Simulation summary

cobalt(II) metaphosphate [P3̄1m], on the lattice of CoAs2O6 by r²SCAN+rVV10 -> largest local spin magnetic moment μ_spin 2.732 μ_B
CrS₄Sc₂ [C2/m] by HSE06 -> largest local spin magnetic moment μ_spin 3.587 μ_B
FrMnBr3 [P63/mmc] by r²SCAN+rVV10 (remark: not the ground state) -> largest local spin magnetic moment μ_spin 4.589 μ_B
F₆MoV [R3̄], +0.75% uniaxial strain along [11-20] by r²SCAN -> largest local spin magnetic moment μ_spin 1.924 μ_B, E_strain 0.077 meV/atom, uniaxial normal stress (compression negative) 0.264 GPa
F₆FeV [R3̄], +1% biaxial strain in the (0001) plane by r²SCAN -> largest local spin magnetic moment μ_spin 4.099 μ_B
FeAlF5 [Immm] by GGA-PBEsol -> largest local spin magnetic moment μ_spin 3.447 μ_B
HgMn₃Te₄ [P1], +3% uniaxial strain along [010] by r²SCAN+rVV10 -> largest local spin magnetic moment μ_spin 4.512 μ_B
I₃RbV [P6₃/mmc] by PBEsol+SOC (remark: not the ground state) -> largest local spin magnetic moment μ_spin 2.615 μ_B, maximum absolute site-resolved orbital moment m_orb 0.031 μ_B [experimental value: ordered moment = 1.4 μB (for V, extrapolated to 0 K)]
Cu₂O₆SnTi [Pmm2] by rSCAN (remark: not the ground state) -> largest local spin magnetic moment μ_spin 0.655 μ_B
AgInMn₂Te₄ [I4̄2m], -1.5% biaxial strain in the (001) plane by LDA -> largest local spin magnetic moment μ_spin 4.581 μ_B
calcium ferrate(VI) [I4₁/a] by AM05 -> largest local spin magnetic moment μ_spin 1.136 μ_B
MgO₃V [Cmcm], -3% uniaxial strain along [001], other dimensions held by PBEsol+U -> largest local spin magnetic moment μ_spin 1.032 μ_B
Pb2Mn2S3Te [Pm] by r²SCAN -> largest local spin magnetic moment μ_spin 4.266 μ_B
barium hexafluoroiridate(IV) [R3̄m], -1.5% biaxial strain in the (11-20) plane by r²SCAN (remark: doubtful: the cells may be in different spin or electronic states, so their differences needn't come from the stated change) -> largest local spin magnetic moment μ_spin 0.595 μ_B, E_strain -13.30 meV/atom, mean in-plane stress (negative in compression) -1.684 GPa
C₄CrHfSi₂ [P3m1], on the lattice of HfMoSi2C4 by TPSS -> largest local spin magnetic moment μ_spin 2.006 μ_B
F₆NaRu [R3̄], +1% biaxial strain in the (0001) plane by GGA-PBEsol (remark: doubtful: it relaxed to a cell whose proportions differ from the given one's by over 8%) -> largest local spin magnetic moment μ_spin 1.722 μ_B, E_strain 0.048 meV/atom, mean in-plane stress (negative in compression) 0.068 GPa